First-principles data

r2SCAN predicts that Ba2PuZrO6 in Fm-3m has a NN Zr–O separation of 2.10 angstrom, a NN Pu–O separation of 2.20 angstrom and a NN Ba–O separation of 3.04 angstrom. r2SCAN gives Mo2FeNi3 in P63/mmc a shortest Ni–Ni bond length of 2.32 angstrom, a NN Fe–Ni separation of 2.35 angstrom and a shortest Mo–Mo bond length of 2.71 angstrom. r2SCAN gives La6Rh3P in P21/m, #11 a NN La–Rh separation of 2.75 angstrom and a NN La–P separation of 3.05 angstrom. r2SCAN predicts that FeCoNiGa in F-43m, #216 has a NN Co–Ga separation of 2.48 angstrom, a NN Fe–Co separation of 2.48 angstrom and a NN Fe–Ni separation of 2.48 angstrom. r2SCAN predicts that FePd4Cu3 in P4/mmm, #123 has a NN Fe–Pd separation of 2.59 angstrom and a NN Pd–Cu separation of 2.59 angstrom. r2SCAN predicts that Mo3RhB3 in Cmcm, #63 has a shortest B–B bond length of 1.83 angstrom, a NN Rh–B separation of 2.17 angstrom and a NN Mo–B separation of 2.29 angstrom. r²SCAN+U gives NaFe2F6 in P42nm a NN Fe–F separation of 1.93 angstrom and a NN Na–F separation of 2.18 angstrom. r2SCAN gives Cs2Rb2P2O7 in C2/m, #12 a NN P–O separation of 1.51 angstrom, a NN Cs–O separation of 2.95 angstrom and a NN Rb–O separation of 3.03 angstrom. r2SCAN predicts that Ca2Rh3P3 in Immm, #71 has a shortest P–P bond length of 2.27 angstrom, a NN Rh–P separation of 2.29 angstrom, a NN Ca–Rh separation of 2.98 angstrom and a NN Ca–P separation of 3.01 angstrom. r²SCAN+rVV10 predicts that K2PuSe3 in C2/m, #12 has a NN Pu–Se separation of 2.84 angstrom and a NN K–Se separation of 3.14 angstrom. r2SCAN predicts that Mg10Zn3In3 in P-62m, #189 has a shortest Mg–Mg bond length of 2.78 angstrom, a NN Mg–In separation of 2.88 angstrom and a NN Mg–Zn separation of 2.89 angstrom. r²SCAN+rVV10 gives NaPaSe2S in Cmcm, #63 a NN Pa–S separation of 2.64 angstrom, a NN Pa–Se separation of 2.77 angstrom and a NN Na–S separation of 2.86 angstrom. r²SCAN+U gives Sr2MnHfO6 in C2/m a NN Mn–O separation of 1.90 angstrom, a NN Hf–O separation of 2.06 angstrom and a NN Sr–O separation of 2.60 angstrom. r2SCAN predicts that MgPd6Pt in P4/mmm has a shortest Pd–Pd bond length of 2.74 angstrom, a NN Mg–Pd separation of 2.75 angstrom and a NN Pd–Pt separation of 2.75 angstrom. r²SCAN+rVV10 predicts that Tl3Re2NBr10 in I4/mmm, #139 has a NN Re–N separation of 1.80 angstrom, a NN Re–Br separation of 2.50 angstrom and a NN Tl–Br separation of 3.33 angstrom. r²SCAN+U predicts that brownmillerite-type Ca2Co2O5 in Ima2, #46 has a NN Co–O separation of 1.80 angstrom and a NN Ca–O separation of 2.29 angstrom. r2SCAN predicts that Li5GeP3 in P21/c has a NN Ge–P separation of 2.30 angstrom and a NN Li–P separation of 2.48 angstrom. r2SCAN predicts that Pm6WO12 in R-3, #148 has a NN W–O separation of 1.95 angstrom and a NN Pm–O separation of 2.27 angstrom. r²SCAN+U gives Pb2AcFeO6 in R3, #146 a NN Fe–O separation of 2.04 angstrom, a NN Pb–O separation of 2.16 angstrom and a NN Ac–O separation of 2.43 angstrom. r2SCAN gives VRhH in P4/mmm, #123 a NN Rh–H separation of 1.90 angstrom and a NN V–H separation of 1.95 angstrom. r2SCAN gives La2In5Ge in Pbam, #55 a NN La–Ge separation of 3.16 angstrom and a shortest In–In bond length of 3.26 angstrom. r2SCAN gives Na2(OH)I in P21/m, #11 a NN O–H separation of 0.96 angstrom, a NN Na–O separation of 2.23 angstrom and a NN H–I separation of 2.97 angstrom. r2SCAN predicts that (H3O)LiSO4 in Pna21 has a NN H–O separation of 1.01 angstrom, a NN S–O separation of 1.46 angstrom and a NN Li–O separation of 1.91 angstrom. r2SCAN gives CuV2Se4 in Fd-3m, #227 a NN Cu–Se separation of 2.36 angstrom and a NN V–Se separation of 2.54 angstrom. r2SCAN predicts that Cu5P in C2/m has a NN Cu–P separation of 2.50 angstrom and a shortest Cu–Cu bond length of 2.51 angstrom. r2SCAN predicts that BaCaPa2O7 in I-4m2, #119 has a NN Pa–O separation of 2.03 angstrom, a NN Ca–O separation of 2.33 angstrom and a NN Ba–O separation of 2.85 angstrom. r²SCAN+rVV10 predicts that C10H16N2O8Pd in P1, #1 has a NN H–O separation of 1.01 angstrom, a NN N–H separation of 1.02 angstrom, a NN H–C separation of 1.09 angstrom, a NN C–O separation of 1.23 angstrom and a NN Pd–O separation of 2.00 angstrom. r2SCAN gives NaTlS2O7 in P-1, #2 a NN S–O separation of 1.44 angstrom, a NN Na–O separation of 2.30 angstrom and a NN Tl–O separation of 2.79 angstrom. r²SCAN+rVV10 gives Li2HgGa2Br6 in P-1, #2 a NN Ga–Br separation of 2.37 angstrom, a NN Li–Br separation of 2.56 angstrom and a NN Li–Hg separation of 3.22 angstrom. r2SCAN gives Sr3In4Ge4 in Immm a shortest Ge–Ge bond length of 2.68 angstrom, a NN In–Ge separation of 2.83 angstrom and a NN Sr–Ge separation of 3.30 angstrom. r2SCAN predicts that Pd6Cu5Zn in Cmmm, #65 has a NN Pd–Cu separation of 2.57 angstrom and a NN Pd–Zn separation of 2.58 angstrom. r²SCAN+rVV10 gives C18H17FN2O in P-1 a NN C–H separation of 1.08 angstrom, a NN C–N separation of 1.32 angstrom, a NN C–F separation of 1.35 angstrom, a NN C–O separation of 1.35 angstrom and a shortest C–C bond length of 1.37 angstrom.